DFT results

[DFT-r2SCAN] wollastonite (CaSiO3) in P-1: slope of the CB edge energy vs. temperature at room temperature in a fixed cell = -0.35 meV/K, ZPR_c at fixed lattice constants = -228 meV, CB edge energy shift ΔE_c at room temperature excluding lattice expansion = -283 meV
[DFT-r2SCAN] HfS2 in R-3m: slope of the CB edge energy vs. temperature at room temperature in a fixed cell = -0.06 meV/K, ZPR_c at fixed lattice constants = -41 meV, CB edge energy shift ΔE_c at room temperature excluding lattice expansion = -44 meV
[DFT-r2SCAN] SmNa₂RbI₆ in R3, no. 146: valence band edge slope dE_v/dT at room temperature with fixed lattice parameters = 1.07 meV/K, fixed-lattice zero-point renormalisation of the valence band edge = 143 meV, electron–phonon renormalisation of the valence band maximum at room temperature with fixed lattice parameters = 406 meV
[DFT-r2SCAN] Cd₂TeSe in I4̄2d, no. 122: valence band edge slope dE_v/dT at room temperature with fixed lattice parameters = 0.18 meV/K, fixed-lattice zero-point renormalisation of the valence band edge = 26 meV, electron–phonon renormalisation of the valence band maximum at room temperature with fixed lattice parameters = 67 meV